First-principles data

Se₂S [C2, no. 5] was studied in revPBE+D3(BJ), where its alloy formation energy referenced to the P3221 phases of selenium and sulfur equals 24.96 meV/atom.